First-principles data

Within r2SCAN+rVV10, Ba3 Ga2 Sb4 (C2/c, monoclinic) is found to have a bulk modulus of 35 GPa.
Within r2SCAN meta-GGA, K1 O2 Sn1 (P-1, triclinic) is found to have a mean Bader effective charge QB of K of 0.84 e, a mean Bader effective charge QB of Sn of 1.85 e and a mean Bader effective charge QB of O of -1.34 e.